DFT results

## rhombohedral CdAlSbSe (space group R3m)
the study of doping limits (r²SCAN+rVV10, against HSE06's band edges) results
n-type pinning energy below the CBM: -0.06 eV
p-type doping limit relative to the valence band maximum: 0.18 eV